Compound  Space group  Case  Theory  Remark  Result
TiAlN2  I41/amd  I trapped at a vacancy of Al, I next to 6 N and 1 Ti, one Ti atom moved from its own site to a site of Al  r2SCAN  rough, from a coarse k-mesh  relaxation volume ΔV_rel 17.5 Å³
α-quartz SiO2  P3221  C on O's site next to Ge on Si's site, in its lowest form at each charge  r2SCAN  not checked against measurements  charge-state -2 relaxation volume, Fermi level pinned to the valence band edge 10.6 Å³; relaxation volume for q = -2, EF at the CBM -19.2 Å³; slope of defect formation energy vs. (001) biaxial tensile strain, charge state -2, Fermi level at VBM -52 meV/%; rate of change of the formation energy with uniaxial-stress tensile strain along [100], q = -2, Fermi energy at the valence band edge, lowest value over orientations -46 meV/%; max. dE_f/dε over orientations (uniaxial stress ∥ [100], tensile ε > 0, q = -2, EF = E_VBM) 16 meV/%
wurtzite GaN  P6₃mc, hexagonal  Mg at the Ga position complexed with Mg at the Ga position, in its lowest form at each charge  HSEsol  not checked against measurements  charge-state -1 relaxation volume, Fermi level pinned to the valence band edge 6.7 Å³; relaxation volume for q = -1, EF at the CBM 0.8 Å³; slope of defect formation energy vs. (001) biaxial tensile strain, charge state -1, Fermi level at VBM -160 meV/%; rate of change of the formation energy with uniaxial-stress tensile strain along [100], q = -1, Fermi energy at the valence band edge, lowest value over orientations -58 meV/%; max. dE_f/dε over orientations (uniaxial stress ∥ [100], tensile ε > 0, q = -1, EF = E_VBM) -51 meV/%
α-Al₂O₃  -  Pb at the Al position, in its lowest form at each charge  r2SCAN  not checked against measurements  charge-state -1 relaxation volume, Fermi level pinned to the valence band edge 19.4 Å³; relaxation volume for q = -1, EF at the CBM 11.5 Å³; slope of defect formation energy vs. (001) biaxial tensile strain, charge state -1, Fermi level at VBM -699 meV/%; ∂E_form/∂ε for [100] uniaxial loading with free lateral relaxation, tensile strain positive, charge -1, Fermi energy at the VBM -246 meV/%
monoclinic HfO2  P21/c  N on O's site next to Ta on Hf's site, in its lowest form at each charge  HSE06  the pair may not be bound; not checked against measurements  charge-state +3 relaxation volume, Fermi level pinned to the valence band edge 0.6 Å³; relaxation volume for q = +3, EF at the CBM 0.7 Å³
rocksalt TaC  -  Ni at the Ta position  r2SCAN  not checked against measurements  relaxation volume ΔV_rel -0.2 Å³; biaxial strain coefficient of the formation energy, (001) plane, tensile strain positive 5 meV/%; formation energy change per unit tensile strain under [100] uniaxial stress 2 meV/%
zinc-blende InP  F-43m  O on P's site next to Si on In's site, in its lowest form at each charge  DD-r²SCAN  -  charge-state +2 relaxation volume, Fermi level pinned to the valence band edge -12.1 Å³; relaxation volume for q = +2, EF at the CBM 16.0 Å³; minimum dE_f/dε over defect orientations for biaxial tensile strain in the (001) plane, q = +2, EF at the VBM 16 meV/%; biaxial strain coefficient of the defect formation energy ((001) plane, tensile positive), highest value over all orientations, charge state +2, Fermi energy at the valence-band edge 114 meV/%; rate of change of the formation energy with uniaxial-stress tensile strain along [110], q = +2, Fermi energy at the valence band edge, lowest value over orientations -10 meV/%; max. dE_f/dε over orientations (uniaxial stress ∥ [110], tensile ε > 0, q = +2, EF = E_VBM) 92 meV/%
α-quartz GeO2  P3121  interstitial Fe, in the lowest form on its migration path  r2SCAN  a rival form or path lies close; not checked against measurements  charge-state +2 relaxation volume, Fermi level pinned to the valence band edge 3.3 Å³; relaxation volume for q = +2, EF at the CBM 16.7 Å³
B1 MgO  -  Al at the Mg position complexed with a vacancy on the Mg sublattice, in its lowest form at each charge  HSE06  not checked against measurements  Ω_rel at q = 0 -2.7 Å³
cubic diamond (C)  -  Mo interstitial, in the lowest form on its migration path  PBEsol  the same calculation in r2SCAN missed its lab check  Ω_rel at q = 0 22.3 Å³
zinc-blende GaAs  F-43m  Te on As's site next to Zn on Ga's site, in its lowest form at each charge  HSE06  -  Ω_rel at q = 0 11.4 Å³; rate of change of formation energy with (001) in-plane biaxial tensile strain at charge 0 -59 meV/%; strain sensitivity of the defect formation energy under [110] uniaxial tensile stress, signed minimum over orientations (q = 0) -32 meV/%; maximum ∂E_form/∂ε over orientations, uniaxial tension along [110] with lateral relaxation, charge state 0 -26 meV/%
HfZrO4  Pc  Sc on Hf's site next to W on Hf's site, an ordered alloy, in its lowest form at each charge  r2SCAN  not checked against measurements  charge-state -1 relaxation volume, Fermi level pinned to the valence band edge -1.5 Å³; relaxation volume for q = -1, EF at the CBM -3.6 Å³
rutile SnO₂  -  Al at the Sn position complexed with Sb at the Sn position, in its lowest form at each charge  HSE06  not checked against measurements  charge-state +1 relaxation volume, Fermi level pinned to the valence band edge -9.7 Å³; relaxation volume for q = +1, EF at the CBM -0.9 Å³
Al₅Mo  R3̄c, rhombohedral  rearranged configuration of C initially on the Al site, begun on the 12c Al site  r2SCAN  a host atom left its site as it relaxed; another form has nearly the same energy  point-defect relaxation volume from a 192-site supercell calculation 3.8 Å³; shortest defect–Al distance 1.94 Å; C distance from the center of its starting site 1.78 Å
diamond cubic Si  Fd-3m  Ga on Si's site next to Sn on Si's site, in its lowest form at each charge  HSE06  the pair may not be bound  charge-state -1 relaxation volume, Fermi level pinned to the valence band edge 14.5 Å³; relaxation volume for q = -1, EF at the CBM 17.4 Å³; slope of defect formation energy vs. (001) biaxial tensile strain, charge state -1, Fermi level at VBM -112 meV/%; rate of change of the formation energy with uniaxial-stress tensile strain along [110], q = -1, Fermi energy at the valence band edge, lowest value over orientations -54 meV/%; max. dE_f/dε over orientations (uniaxial stress ∥ [110], tensile ε > 0, q = -1, EF = E_VBM) -50 meV/%
GaSb-I  -  vanadium at the Ga position, in its lowest form at each charge  HSE06  not checked against measurements  Ω_rel at q = 0 3.2 Å³; rate of change of formation energy with (001) in-plane biaxial tensile strain at charge 0 -13 meV/%; ∂E_form/∂ε for [110] uniaxial loading with free lateral relaxation, tensile strain positive, charge 0 -6 meV/%